{"formula": "W diffusion along the Σ19 (116)[1-10] symmetric tilt grain boundary in bcc Mo", "xc": "DFT (PBEsol)", "remark": "the same calculation in r2SCAN missed its lab check", "energy penalty for substitutional occupancy by W relative to its most stable state there [eV]": 0.00, "energy difference between the substitutional W–vacancy pair on Mo sites and the most stable state of W there [eV]": 0.99, "ΔE of the W interstitial or interstitialcy vs. the most stable W configuration there [eV]": 0.33}
{"formula": "SiH4 adsorbed on Si-terminated tetragonal MoSi2(112) precovered with 5.6 I per nm²", "case": "1.24 nm² cell", "xc": "optB88-vdW//rev-vdW-DF2", "remark": "the same calculation in rev-vdW-DF2 missed its lab check on clean surfaces; the surface itself rearranges; the search may have missed a lower arrangement of the layer", "E_ads (negative if bound) [eV]": -0.30, "ΔE_ads relative to the clean surface (positive = weaker adsorption) [eV]": -0.03}
{"formula": "4H-SiC", "case": "Ga_{Si}–C_{i} complex, 4H polytype, charge 0, spin 1/2, on the quasi-cubic site of Si, about Cs symmetry, nucleus: Si with 4 C at 1.79 to 1.86 Å, 1.79 Å from the atom with the most spin, mean of 2 alike", "xc": "DD-PBE0 on HSE06 geometries", "remark": "the isotropic part lacks core polarization", "isotropic hyperfine constant a(²⁹Si) [MHz]": -83.7, "anisotropic ²⁹Si hyperfine constant b (A∥ = a + 2b) [MHz]": -11.1}
{"formula": "amorphous In-Ga-Zn oxide (In:Ga:Zn = 10:1:1)", "case": "O atom (bonded to 2 In and 1 Ga at 1.81 to 2.11 Å) (the lower in coupling of 2 such), defect-free, quenched sample 5", "xc": "r2SCAN meta-GGA", "remark": "such values missed their lab check; a learned potential made the glass", "nuclear quadrupole coupling constant C_Q of ¹⁷O [MHz]": 4.11, "EFG tensor asymmetry": 0.82}
{"formula": "initially bare TiN(100), after 11.2 exchanges per nm² of N for 2 O", "case": "one impact of a neutral 25 eV Ar atom, normal incidence, trajectory passing 1.72 Å from an O atom 0.4 Å above the top and 1.61 Å from an O atom 0.2 Å above the top, slab at 0 K, depth measured down from the host's highest atom, negative above it", "xc": "r2SCAN molecular dynamics", "remark": "one trajectory, not a mean", "potential energy gain after 193.7 fs [eV]": 7.97, "potential energy gain after 319.1 fs [eV]": 5.70}
{"formula": "the gas-phase reaction Mo(MeCp)(CO)(NO) + Si(OH)3(Si(OH)3) → Mo(Si(OH)3)2(MeCp)(CO)(NO)", "case": "second reactant: a molecular model of an oxygen vacancy, which is an Si-Si bond; surface modeled: silica", "xc": "r2SCAN-D4//ωB97X-D3(BJ)", "remark": "not checked against measurements", "reaction enthalpy ΔH_r (298 K) [kJ mol⁻¹]": -203.4}
{"formula": "WO2Cl2* dissociation into WOCl2* and O* on the Si-terminated (112) surface of tetragonal WSi2 with 18.5 preadsorbed W atoms per nm²", "case": "1.24 nm² surface supercell", "xc": "harmonic transition-state theory on rev-vdW-DF2", "remark": "this method missed its lab check on clean surfaces' barriers; the surface itself rearranges; an adsorbed state may be short-lived; it may split as it lands; the barrier may be too high, as the path starts above the reactants' lowest state; the layer is metastable; only an estimate, as no saddle converged; may be too fast, as any rise to the separated fragments isn't counted; further bonds break past the saddle", "log10(k_f/s⁻¹) at 200 °C": 0.8, "log10(k_f/s⁻¹) at 300 °C": 3.0, "log10(k_f/s⁻¹) at 400 °C": 4.5}
{"formula": "lateral B diffusion within the coincidence-lattice interface of Cu(111) on N-terminated TiN(111)", "case": "4:3 coincidence cell, rotation angle 30°, TiN strained by -2.4% and -2.4%", "xc": "RPBE", "remark": "the same calculation in r2SCAN missed its lab check; an idealized interface", "ΔE for moving the solute from its most stable bulk Cu site to the segregation site (negative = downhill) [eV]": -1.41}
{"formula": "rhombohedral InGaZnO4 (R3m) with B substituting for 25% of the Zn (3.1×10²¹ dopants per cm³)", "case": "crystalline, Ga and Zn in distinct layers, ordered neutral dopants, lattice constants fixed at pristine r2SCAN values, dopant site symmetry m, SOC neglected", "xc": "LAK on r2SCAN geometries", "remark": "not checked against measurements; the host is distorted throughout the cell; another form is close in energy, and other methods may prefer it", "Fermi level position above the CBM (pristine host, same electron density, compensating jellium) [eV]": 1.961}
{"formula": "a-InGaZnO (In:Ga:Zn = 1:4:1)", "case": "O atom (bonded to 1 In, 2 Ga and 1 Zn; 2.60 Å from the defect) at an O vacancy (charge 0; the missing O was bonded to 3 Ga and 1 Zn; nearest metals Ga at 1.4 Å, Ga at 1.8 Å, Ga at 2.4 Å, Zn at 2.5 Å and Ga at 3.7 Å)", "xc": "r2SCAN meta-GGA", "remark": "not checked against measurements; a learned potential made the glass; with the core hole its sign may differ", "O 1s binding energy shift in the initial-state approximation, relative to the O mean in the pristine film [eV]": 0.06, "initial-state O 1s core-level shift (CLS) from the same atom's binding energy in the pristine structure [eV]": -0.06}
{"formula": "diamond cubic Si", "sg": "Fd-3m", "case": "Au_{Si}–N_{Si} complex, spin magnetic moments of 2 and 1 μB in charge states 0 and -1, respectively", "xc": "HISS", "remark": "the spin is unsure; such barriers missed their lab check, and real ones can be far lower", "E_b (Marcus), electron capture, q = 0 [eV]": 0.15, "Marcus-theory energy barrier to hole capture, initial charge -1 [eV]": 0.79}
{"formula": "second intermediate in the aqueous cleavage of the Sn-O bond of Sn(CH3)(OH)2-OSn(OH)2CH3 (a cluster model of a tin-oxo resist) by two HF", "case": "3 further explicit waters, etchant at 1 mol/L, its parts already together, a path on which the metal first binds the new group; at this point: with the bond whole and a new group other than water on the metal", "xc": "ωB97M-V/SMD//B3LYP-D4", "WBI of the Sn–O bond to the leaving group": 0.42, "partial charge on the leaving oxygen from intrinsic atomic orbital analysis [e]": -0.83}